DFT results

| Crystal | Case | Method | Remark | Result |
|---|---|---|---|---|
| amorphous Ga-Zn oxide (Ga:Zn = 1:2) | Zn atom (bonded to 4 O at 1.86 to 2.30 Å), defect-free, quenched sample 6 | LAK on r2SCAN geometries | such values missed their lab check; a learned potential made the glass; the sign means little, as η is near 1 | zinc-67 quadrupolar coupling C_Q 42.6 MHz |
| amorphous In-Zn oxide (In:Zn = 1:5) | Zn atom (bonded to 3 O at 1.86 to 1.94 Å), defect-free, quenched sample 6 | LAK on r2SCAN geometries | such values missed their lab check; a learned potential made the glass | zinc-67 quadrupolar coupling C_Q 51.4 MHz |
| amorphous In-Zn mixed oxide with a molar In-to-Zn ratio of 5:1 | Zn atom (neighbours O at 1.93, 2.01, 2.04, 2.16 and 2.26 Å; nearest metal Zn at 2.84 Å; 2.36 Å from the defect) at interstitial H (charge +1; as a hydroxyl; nearest metals Zn at 2.4 Å, In at 2.6 Å, Zn at 2.7 Å, In at 2.7 Å and In at 2.8 Å) | HSE06 on r2SCAN geometries | such values missed their lab check; a learned potential made the glass | zinc-67 quadrupolar coupling C_Q -17.6 MHz; asymmetry parameter of the nuclear quadrupole interaction 0.41 |
| amorphous In-Zn mixed oxide with a molar In-to-Zn ratio of 1:3 | Zn atom (bonded to 4 O; 3.97 Å from the defect) at interstitial H (charge +1; as a hydroxyl; nearest metals Zn at 2.4 Å, Zn at 2.5 Å, Zn at 2.7 Å, In at 2.8 Å and Zn at 3.0 Å) | DFT-r2SCAN | such values missed their lab check; a learned potential made the glass | zinc-67 quadrupolar coupling C_Q -21.3 MHz; asymmetry parameter of the nuclear quadrupole interaction 0.79 |
| amorphous Ga-Zn mixed oxide with a molar Ga-to-Zn ratio of 2:1 | Zn atom (bonded to 4 O; to 5 O without the defect; 2.33 Å from the defect) at an O vacancy (charge 0; the missing O was bonded to 2 Ga and 2 Zn; nearest metals Zn at 2.1 Å, Ga at 2.2 Å, Ga at 2.2 Å, Zn at 2.3 Å and Ga at 3.5 Å) | DFT-r2SCAN | such values missed their lab check; a learned potential made the glass | zinc-67 quadrupolar coupling C_Q -24.0 MHz; asymmetry parameter of the nuclear quadrupole interaction 0.12 |
| amorphous Ga-Zn mixed oxide with a molar Ga-to-Zn ratio of 1:1 | Zn atom (bonded to 4 O; to 3 O without the defect; 3.67 Å from the defect) at an O vacancy (charge 0; the missing O was bonded to 2 Ga and 1 Zn; nearest metals Ga at 1.5 Å, Ga at 1.7 Å, Ga at 3.5 Å, Ga at 3.6 Å and Zn at 3.6 Å) | LAK on r2SCAN geometries | such values missed their lab check; a learned potential made the glass; includes a lasting rearrangement of the glass | zinc-67 quadrupolar coupling C_Q -24.9 MHz |
| amorphous InGaZnO_x (In/Ga/Zn molar ratio 5/1/6) | Zn atom (bonded to 4 O; 3.01 Å from the defect) at an O vacancy holding one H (charge -1; as H on metal; the missing O was bonded to 1 In and 2 Zn; nearest metals Zn at 1.9 Å, Zn at 2.0 Å, In at 2.4 Å, In at 2.7 Å and Zn at 2.8 Å) | HSE06 on r2SCAN geometries | such values missed their lab check; a learned potential made the glass; metals trap two of the electrons, and in HSE06 such forms are almost never as stable as charge +1 | zinc-67 quadrupolar coupling C_Q 28.0 MHz |
| amorphous Ga-Zn mixed oxide with a molar Ga-to-Zn ratio of 1:5 | Zn atom (bonded to 4 O; 2.45 Å from the defect) at interstitial H (charge -1; as H on metal; nearest metals Zn at 1.6 Å, Zn at 1.7 Å, Zn at 2.4 Å, Zn at 2.4 Å and Zn at 3.0 Å) | LAK on r2SCAN geometries | such values missed their lab check; a learned potential made the glass; usually not the lowest form at this charge | zinc-67 quadrupolar coupling C_Q 37.0 MHz |
| amorphous InGaZnO_x (In/Ga/Zn molar ratio 2/1/3) | Zn atom (bonded to 4 O; 2.73 Å from the defect) at interstitial H (charge -1; as H on metal; nearest metals Zn at 1.7 Å, In at 1.8 Å, Zn at 2.7 Å, Zn at 2.8 Å and Zn at 3.0 Å) | DFT-r2SCAN | such values missed their lab check; a learned potential made the glass; usually not the lowest form at this charge; includes a lasting rearrangement of the glass | zinc-67 quadrupolar coupling C_Q 27.9 MHz; asymmetry parameter of the nuclear quadrupole interaction 0.32 |
| amorphous In-Zn mixed oxide with a molar In-to-Zn ratio of 1:1 | Zn atom (bonded to 4 O at 1.94 to 2.10 Å), defect-free, quenched sample 5 | r2SCAN with semicore states | such values missed their lab check; a learned potential made the glass | zinc-67 quadrupolar coupling C_Q 20.1 MHz |
| amorphous In-Zn mixed oxide with a molar In-to-Zn ratio of 1:2 | Zn atom (bonded to 4 O; 2.51 Å from the defect) at interstitial H (charge +1; as a hydroxyl; nearest metals Zn at 2.4 Å, Zn at 2.5 Å, Zn at 2.5 Å, In at 2.6 Å and Zn at 2.6 Å) | HSE06 on r2SCAN geometries | such values missed their lab check; a learned potential made the glass | zinc-67 quadrupolar coupling C_Q -21.3 MHz |
| amorphous InGaZnO_x (In/Ga/Zn molar ratio 1/3/2) | Zn atom (bonded to 4 O; to 5 O without the defect; 4.00 Å from the defect) at an O vacancy holding two H (charge 0; as two H on metals; the missing O was bonded to 1 Ga and 3 Zn; nearest metals Zn at 1.7 Å, Zn at 2.0 Å, Ga at 2.3 Å, Zn at 2.9 Å and Ga at 3.2 Å) | DFT-r2SCAN | such values missed their lab check; a learned potential made the glass | zinc-67 quadrupolar coupling C_Q 25.5 MHz; asymmetry parameter of the nuclear quadrupole interaction 0.76 |
| amorphous InGaZnO4 generated with a cooling rate of 3 K/ps | Zn atom (bonded to 5 O; 2.92 Å from the defect) at an O vacancy with one H 2.1 Å away (charge -1; as H on metal; the missing O was bonded to 2 In, 1 Ga and 1 Zn; the metals nearest to the vacant site are In at 1.3 Å, In at 2.1 Å, Ga at 2.3 Å, Zn at 2.7 Å and Ga at 3.4 Å) | LAK on r2SCAN geometries | such values missed their lab check; a learned potential made the glass; metals trap two of the electrons, and in HSE06 such forms are almost never as stable as charge +1 | zinc-67 quadrupolar coupling C_Q -26.8 MHz |
| amorphous In-Zn mixed oxide with a molar In-to-Zn ratio of 2:1 | Zn atom (bonded to 4 O; 3.17 Å from the defect) at interstitial H (charge +1; as a hydroxyl; nearest metals In at 2.6 Å, In at 2.6 Å, In at 2.7 Å, Zn at 2.8 Å and Zn at 2.9 Å) | LAK on r2SCAN geometries | such values missed their lab check; a learned potential made the glass | zinc-67 quadrupolar coupling C_Q 8.3 MHz |
| amorphous InGaZnO_x (In/Ga/Zn molar ratio 3/2/1) | Zn atom (bonded to 4 O at 1.92 to 2.04 Å), defect-free, quenched sample 7 | r2SCAN with semicore states | such values missed their lab check; a learned potential made the glass | zinc-67 quadrupolar coupling C_Q 26.4 MHz |
| amorphous In-Ga-Zn oxide (In:Ga:Zn = 2:1:2) | Zn atom (bonded to 4 O; 3.89 Å from the defect) at an O vacancy holding one H (charge +1; as H on metal; the missing O was bonded to 2 In and 1 Zn; nearest metals In at 2.1 Å, Zn at 2.5 Å, Zn at 2.6 Å, In at 2.7 Å and Zn at 3.2 Å) | DFT-r2SCAN | such values missed their lab check; a learned potential made the glass | zinc-67 quadrupolar coupling C_Q 28.3 MHz; asymmetry parameter of the nuclear quadrupole interaction 0.64 |